First-principles data

Crystal & Symmetry & Case & Method & Remark & Result \\
\hline
TaSn2S3Se3 & P3m1 & - & HSE06+D3(BJ) & - & density of states within about 0.4 eV of the Fermi level 0.171 states/eV per atom \\
Ag5Se & P-62m & neutral Ag vacancy (next to 10 Ag and 2 Se), 36-atom cell & HSE06 & - & density of states within about 0.4 eV of the Fermi level 0.182 states/eV per atom \\
tetragonal CoNiCuAl$_{3}$ & P4mm, no. 99 & - & r2SCAN+rVV10 & - & density of states within about 0.4 eV of the Fermi level 0.297 states/eV per atom; spin polarisation near the Fermi level 9.62 %; largest spin moment on one atom 0.678 μB \\
tetragonal Ti$_{4}$O$_{5}$ & I4/m, no. 87 & - & HSE12s & - & density of states within about 0.4 eV of the Fermi level 0.252 states/eV per atom \\
rhombohedral Pt$_{3}$Se$_{4}$ & R$\bar{3}$m, no. 166 & - & HSE06 & - & density of states within about 0.4 eV of the Fermi level 0.265 states/eV per atom \\
hexagonal W$_{2}$Cr$_{2}$CN$_{3}$ & P$\bar{6}$m2, no. 187 & - & LAK & - & density of states within about 0.4 eV of the Fermi level 0.550 states/eV per atom \\
tetragonal Pt$_{3}$Au$_{12}$Ag & P4/mmm, no. 123 & Ga substituting for Au (site 4 of 5), 1 in 24 & PBEsol & - & density of states within about 0.4 eV of the Fermi level 0.309 states/eV per atom \\
orthorhombic ScIn$_{2}$S$_{4}$ & Imma, no. 74 & neutral Sc antisite on the In site (4-fold site), 28-atom cell & r2SCAN & - & density of states within about 0.4 eV of the Fermi level 0.389 states/eV per atom \\
cubic La$_{3}$UAs$_{4}$ & Pm$\bar{3}$m, no. 221 & - & PBEsol & - & density of states within about 0.4 eV of the Fermi level 1.005 states/eV per atom; spin polarisation near the Fermi level 78.37 %; shear modulus (Hill average) 43.85 GPa; Young's modulus (Hill average) 110.1 GPa; highest zone-centre vibration of the computed cell 184.3 cm⁻¹; largest spin moment on one atom 2.206 μB \\
monoclinic ordered Mg$_{2.5}$Zn$_{0.5}$In & C2/m, no. 12 & neutral Zn antisite on the Mg site (next to 8 Mg and 4 Zn), 32-atom cell & MS-PBEl & - & density of states within about 0.4 eV of the Fermi level 0.370 states/eV per atom \\
tetragonal Ti$_{2}$Ir$_{2}$Co$_{2}$ZnGa & P$\bar{4}$m2, no. 115 & - & r2SCAN+rVV10 & - & density of states within about 0.4 eV of the Fermi level 0.341 states/eV per atom; spin polarisation near the Fermi level 53.36 %; largest spin moment on one atom 1.086 μB \\
tetragonal SrY$_{3}$Zn$_{4}$ & P4/mmm, no. 123 & Ba substituting for Sr, 1 in 4 & WC & - & density of states within about 0.4 eV of the Fermi level 0.832 states/eV per atom \\
monoclinic Ge$_{6}$Si$_{5}$C$_{3}$ & Cm, no. 8 & - & LDA & - & density of states within about 0.4 eV of the Fermi level 0.079 states/eV per atom \\
cubic Au$_{4}$Sn$_{3}$ & I$\bar{4}$3d, no. 220 & Bi substituting for Sn, 1 in 12 & TM & - & density of states within about 0.4 eV of the Fermi level 0.371 states/eV per atom \\
triclinic Ta$_{3}$WMo$_{8}$ & P1, no. 1 & Ti substituting for Mo (site 1 of 8), 1 in 16 & GAM & - & density of states within about 0.4 eV of the Fermi level 0.561 states/eV per atom \\
trigonal V$_{2}$SnO$_{6}$ & P$\bar{3}$1m, no. 162 & neutral Li in an interstitial position, 27-atom cell & r2SCAN+rVV10 & - & density of states within about 0.4 eV of the Fermi level 0.362 states/eV per atom; spin polarisation near the Fermi level 99.73 %; net spin moment of the cell 7 μB; largest spin moment on one atom 1.126 μB \\
ZrIr2 & Fd-3m & - & mBEEF & - & density of states within about 0.4 eV of the Fermi level 0.891 states/eV per atom \\
tetragonal RhCo$_{5}$Al$_{6}$ & P4/mmm, no. 123 & In substituting for Al (site 1 of 3), 1 in 24 & r2SCAN & - & density of states within about 0.4 eV of the Fermi level 0.456 states/eV per atom \\
hexagonal Ta$_{3}$AsP$_{2}$ & P$\bar{6}$m2, no. 187 & - & r2SCAN & - & density of states within about 0.4 eV of the Fermi level 0.169 states/eV per atom \\
trigonal ordered Zr$_{0.5}$Ti$_{0.5}$NbMn$_{4}$ & P3m1, no. 156 & - & r2SCAN & doubtful: the cells may be in different spin or electronic states, so their differences needn't come from the stated change & density of states within about 0.4 eV of the Fermi level 1.342 states/eV per atom; shear modulus (Hill average) 44.17 GPa; Young's modulus (Hill average) 124.9 GPa; energy of mixing from ZrNbMn4 and TiNbMn4 in the P-3m1 structure 109.9 meV/atom \\
rhombohedral Ag$_{3}$Cu$_{4}$ & R3, no. 146 & neutral Cu monovacancy (site 2 of 2), 28-atom cell & PBEsol & - & density of states within about 0.4 eV of the Fermi level 0.291 states/eV per atom \\
trigonal Hf$_{3}$Se$_{4}$Te$_{2}$ & P3m1, no. 156 & neutral Te monovacancy (site 2 of 2), 36-atom cell & HSE06+D3(BJ) & - & density of states within about 0.4 eV of the Fermi level 0.171 states/eV per atom \\
rhombohedral Fe$_{3}$Ir & R$\bar{3}$m, no. 166 & Co substituting for Ir, 1 in 8 & PBEsol & - & density of states within about 0.4 eV of the Fermi level 0.877 states/eV per atom; spin polarisation near the Fermi level -3.19 %; net spin moment of the cell 68.24 μB; largest spin moment on one atom 2.655 μB \\
Hf2Ta2WC5 & R-3m & neutral W vacancy, 40-atom cell & v2-sregTM & - & density of states within about 0.4 eV of the Fermi level 0.259 states/eV per atom \\